At the ωB97M-V//ωB97X-D3(BJ) level, gaseous Ru(NH2)F4 shows an energy of the quartet relative to the doublet of 27.4 kJ/mol.